Computed values

* cubic cuprous oxide (Pn-3m), under biaxial strain of +4.5% in the (001) plane, other dimensions fixed: rigid-ion Morse (force field) lowest zone-center optical phonon frequency (negative if imaginary) 65.91 1/cm
* Ga₂SeS, atomically thin sheet: DFT-LDA lowest zone-center optical phonon frequency (negative if imaginary) 61.61 1/cm
* AlB2-type vanadium diboride: BLYP lowest zone-center optical phonon frequency (negative if imaginary) 412.4 1/cm
* cubic barium zirconate: DFT (PBE) lowest zone-center optical phonon frequency (negative if imaginary) 86.59 1/cm, mean high-frequency relative permittivity 4.869, directionally averaged long-wavelength refractive index 2.207, birefringence n∥ − n⊥ relative to the optic axis 0.000; vs measured: electronic permittivity 4
* tetragonal Ga₂NAs (P-4m2), +1.12% [100]/[001] shear strain: PET-OMAD-S (machine-learned potential) lowest zone-center optical phonon frequency (negative if imaginary) 110.0 1/cm
* CO2 (C2/c): DFT (PBEsol) lowest zone-center optical phonon frequency (negative if imaginary) -138.5 1/cm, mean high-frequency relative permittivity 3.276, directionally averaged long-wavelength refractive index 1.810; vs measured: CO2 (cubic): refractive index 1.4 (at 589 nm, solid CO2)
* titanium nitride, +4.5% [001]/[110] shear strain: MEAM (force field) lowest zone-center optical phonon frequency (negative if imaginary) 541.1 1/cm
* tetragonal BaNbMnP₂ (I-4m2): SevenNet-0 (machine-learned potential) lowest zone-center optical phonon frequency (negative if imaginary) 68.45 1/cm
* MgCdZn4O6 (Cm): DFT (PBEsol) lowest zone-center optical phonon frequency (negative if imaginary) 54.45 1/cm
* trigonal Cd₃Mg₃S₅Se (P3m1): PET-OMat-S (machine-learned potential) lowest zone-center optical phonon frequency (negative if imaginary) 27.68 1/cm
* Sn2Ge2Se3Te (P4/mmm): DFT-LDA lowest zone-center optical phonon frequency (negative if imaginary) -108.1 1/cm
* tetragonal HfNbGe₂O₈ (I-4m2): MACE-MPA-0 (machine-learned potential) lowest zone-center optical phonon frequency (negative if imaginary) 123.8 1/cm
* monoclinic ZrSnS₄ (P2/m), +2% strain applied along the [001] axis: PBE+D3(BJ) lowest zone-center optical phonon frequency (negative if imaginary) 37.99 1/cm
* tetragonal CuZrWO₆ (P4₂nm): PET-OMat-S (machine-learned potential) lowest zone-center optical phonon frequency (negative if imaginary) -161.6 1/cm
* monoclinic Cu₂Ga₂S₃Se (C2): DFT (PBEsol) lowest zone-center optical phonon frequency (negative if imaginary) 72.48 1/cm
* hexagonal indium monotelluride (P-6m2), (0001)-plane biaxial strain: -1.5%: PET-OMat-S+D3(BJ) (machine-learned potential) lowest zone-center optical phonon frequency (negative if imaginary) 18.46 1/cm
* TiVO4 (I41md): SevenNet-0 (machine-learned potential) lowest zone-center optical phonon frequency (negative if imaginary) -79.83 1/cm
* rhombohedral silicon carbide (R-3m): GFN1-xTB (tight binding) lowest zone-center optical phonon frequency (negative if imaginary) 202.3 1/cm
* hexagonal strontium manganite (P6₃/mmc): r2SCAN meta-GGA lowest zone-center optical phonon frequency (negative if imaginary) -62.31 1/cm
* hexagonal CaAlGe (P-6m2): r2SCAN meta-GGA (remark: doubtful: the smearing may have much effect on the result) lowest zone-center optical phonon frequency (negative if imaginary) 53.62 1/cm
* cubic mercuric fluoride (Fm-3m), under an applied pressure of 2.5 GPa: DFT (PBEsol) lowest zone-center optical phonon frequency (negative if imaginary) 208.0 1/cm
* orthorhombic bismuth niobate (Cmmm): DFT (PBEsol) lowest zone-center optical phonon frequency (negative if imaginary) -174.0 1/cm
* tetragonal K₂NiO₂ (I4/mmm), (001)-plane biaxial strain: -3%: DFT (PBEsol) lowest zone-center optical phonon frequency (negative if imaginary) 89.80 1/cm
* rock-salt yttrium monoselenide (Fm-3m), under biaxial strain of +2.4% in the (001) plane, other dimensions fixed: r2SCAN meta-GGA lowest zone-center optical phonon frequency (negative if imaginary) 177.3 1/cm
* 1T-platinum diselenide, (0001)-plane biaxial strain: -0.75%: DFT-LDA lowest zone-center optical phonon frequency (negative if imaginary) 167.1 1/cm
* cubic YAuAl (F-43m): DFT (PBEsol) lowest zone-center optical phonon frequency (negative if imaginary) 140.8 1/cm
* monoclinic sodium aluminum molybdate (P2), with the lattice vectors of AgAlMo₂O₈: DFT (PBE) lowest zone-center optical phonon frequency (negative if imaginary) -47.33 1/cm, mean high-frequency relative permittivity 5.024
* tetragonal SnZnSe₂ (P4mm), with the lattice vectors of SnZnS₂: vdW-DF-cx lowest zone-center optical phonon frequency (negative if imaginary) -100.1 1/cm
* cubic La₂TiVO₆ (Fm-3m): PET-OMat-S (machine-learned potential) lowest zone-center optical phonon frequency (negative if imaginary) -219.4 1/cm
* orthorhombic TiFeCoNi (Pmm2): MACE-MPA-0 (machine-learned potential) lowest zone-center optical phonon frequency (negative if imaginary) 140.6 1/cm
* PtS (P42/mmc), +2% biaxial strain in the (001) plane: optB88-vdW lowest zone-center optical phonon frequency (negative if imaginary) 98.63 1/cm
* trigonal Mg₂AsCl (P3m1), (0001)-plane biaxial strain: +2.4%: PBE+D3(BJ) lowest zone-center optical phonon frequency (negative if imaginary) 90.07 1/cm